Computed values

1. non-bridging O bonded to one Hf near the a-HfO2/1L WSe2 interface, 1.3 Å into the amorphous HfO2 from interface 1: HISS (remark: one site in one model; a metastable level in HSE06; the same calculation in HSE06 missed its lab check) trap level E_t(+1/0) measured from E_V of the WSe2 monolayer 0.29 eV, trap level E_t(0/-1) measured from E_V of the WSe2 monolayer 0.18 eV